Calculated properties

Task: estimate the r²SCAN+rVV10 result for tetragonal Sr$_{2}$Cu$_{2}$PdO$_{4}$Cl$_{2}$ in I4/mmm.
Answer: net spin moment 0.00 μB per atom